1. CsBBr4 [Cmcm]: r2SCAN+rVV10 shifted to the HSE06 gap n(0) 1.64, electronic part of the relative permittivity (ε_el) 2.70, RI at 589 nm 1.67, double refraction at long wavelengths 0.023, birefringence at 589 nm 0.024, V_d 40
2. Ag2BeSnS4 [I-42m]: r2SCAN shifted to the HSE06 gap n(0) 2.50, electronic part of the relative permittivity (ε_el) 6.26, RI at 589 nm 2.66, double refraction at long wavelengths 0.059, birefringence at 589 nm 0.207, photon energy hν at the 1 per micron onset of direct absorption 1.48 eV
3. K3Bi2NpTe6 [C2/m]: r2SCAN+rVV10 shifted to the HSE06 gap n(0) 2.83, electronic part of the relative permittivity (ε_el) 8.00, RI at 589 nm 3.20, double refraction at long wavelengths 0.256, birefringence at 589 nm 0.421, photon energy hν at the 1 per micron onset of direct absorption 2.62 eV
4. Na2BiPaO6 [R3]: r2SCAN shifted to the HSE06 gap n(0) 2.05, electronic part of the relative permittivity (ε_el) 4.21, RI at 589 nm 2.13, double refraction at long wavelengths 0.003, birefringence at 589 nm 0.004, V_d 16
5. Ba3BiI3 [Pm-3m]: r2SCAN shifted to the HSE06 gap with spin–orbit coupling n(0) 2.43, electronic part of the relative permittivity (ε_el) 5.90, RI at 589 nm 2.27, photon energy hν at the 1 per micron onset of direct absorption 0.87 eV, calculated absorption threshold measured from the band-gap energy 0.01 eV, photon energy hν at the 10 per micron onset of direct absorption 1.97 eV
6. In2TiCl5 [Cm]: r2SCAN+U+rVV10 shifted to the HSE06 gap n(0) 1.95, electronic part of the relative permittivity (ε_el) 3.82, RI at 589 nm 2.04, double refraction at long wavelengths 0.054, birefringence at 589 nm 0.065, photon energy hν at the 1 per micron onset of direct absorption 2.68 eV
7. ReSbO2F8 [P2_1/c]: r2SCAN+rVV10 shifted to the HSE06 gap n(0) 1.68, electronic part of the relative permittivity (ε_el) 2.81, RI at 589 nm 1.70, double refraction at long wavelengths 0.110, birefringence at 589 nm 0.122, V_d 38
8. Tl2IBr3 [Ibam]: r2SCAN+rVV10 shifted to the HSE06 gap n(0) 2.25, electronic part of the relative permittivity (ε_el) 5.07, RI at 589 nm 2.48, double refraction at long wavelengths 0.739, birefringence at 589 nm 1.083, photon energy hν at the 1 per micron onset of direct absorption 2.66 eV
9. Sr3MgRu2O9 [P-3m1]: r2SCAN shifted to the HSE06 gap n(0) 2.43, electronic part of the relative permittivity (ε_el) 5.92, RI at 589 nm 2.69, double refraction at long wavelengths 0.046, birefringence at 589 nm 0.098, photon energy hν at the 1 per micron onset of direct absorption 2.87 eV
10. Cs4Ag2AsP [Amm2]: r2SCAN+rVV10 shifted to the HSE06 gap n(0) 2.57, electronic part of the relative permittivity (ε_el) 6.63, RI at 589 nm 3.17, double refraction at long wavelengths 0.320, birefringence at 589 nm 0.853, photon energy hν at the 1 per micron onset of direct absorption 1.85 eV
11. Cs2AcScSe4 [P2/m]: r2SCAN+rVV10 shifted to the HSE06 gap n(0) 2.30, electronic part of the relative permittivity (ε_el) 5.27, RI at 589 nm 2.48, double refraction at long wavelengths 0.101, birefringence at 589 nm 0.161, photon energy hν at the 1 per micron onset of direct absorption 2.77 eV
12. Gd5Y11O24 [P1]: r2SCAN shifted to the HSE06 gap n(0) 1.91, electronic part of the relative permittivity (ε_el) 3.64, RI at 589 nm 1.94, double refraction at long wavelengths 0.000, birefringence at 589 nm 0.000, V_d 43
13. CaMnF6 [C2/m]: r2SCAN+U shifted to the HSE06 gap n(0) 1.51, electronic part of the relative permittivity (ε_el) 2.28, RI at 589 nm 1.53, double refraction at long wavelengths 0.002, birefringence at 589 nm 0.003, V_d 40
14. C26H20N6 [P-1]: r2SCAN+rVV10 shifted to the HSE06 gap n(0) 1.93, electronic part of the relative permittivity (ε_el) 3.71, RI at 589 nm 1.73, double refraction at long wavelengths 0.416, birefringence at 589 nm 0.835, photon energy hν at the 1 per micron onset of direct absorption 1.74 eV
15. C8H5F [P2_1/c]: r2SCAN+rVV10 shifted to the HSE06 gap n(0) 1.81, electronic part of the relative permittivity (ε_el) 3.26, RI at 589 nm 1.87, double refraction at long wavelengths 0.437, birefringence at 589 nm 0.501, V_d 17
16. MgHgS2 [Pmc21]: r2SCAN shifted to the HSE06 gap n(0) 2.32, electronic part of the relative permittivity (ε_el) 5.38, RI at 589 nm 2.54, double refraction at long wavelengths 0.014, birefringence at 589 nm 0.068, photon energy hν at the 1 per micron onset of direct absorption 2.26 eV